r2SCAN+rVV10 predicts that GeLiSbTe3 (space group Imm2, no. 44) has a magnetic moment of 0.00 μB/atom.